Simulation summary

At the CCSD(T)//ωB97X-D3(BJ) level, the gas-phase dissociative ionization e⁻ + MoMe(CO) → Mo(CO)⁺ + CH3 + 2 e⁻ (remark: not checked against measurements) shows a thermochemical threshold energy at 0 K of 8.93 eV.
According to CCSD(T)//ωB97X-D3(BJ), the dissociative (e,2e) ionization of gas-phase Hf(NH2)2 to NH2⁺ and neutral Hf(NH2) (remark: not checked against measurements; the spin-orbit correction may lower a closed shell slightly too much) has a thermochemical threshold energy at 0 K of 15.60 eV.
At the B2GP-PLYP-D3(BJ)//ωB97X-D3(BJ) level, ion-pair production in the gas phase (e + IrHCl2 → IrCl2⁺ + H⁻ + e) (remark: not checked against measurements) shows a thermochemical threshold energy at 0 K of 12.06 eV.
At the CCSD(T)//ωB97X-D3(BJ) level, dissociative electron attachment to gas-phase CH2I2 yielding I⁻ and CH2I (remark: not checked against measurements) shows a thermochemical threshold energy at 0 K of -0.83 eV.